Simulation summary

At the r2SCAN+U level, O3-type CoNaO2 (at 600 K) shows a frequency below which heat is carried in 100 nm grains (50%) of 180 cm-1 and a frequency below which heat is carried in 100 nm grains (90%) of 361 cm-1.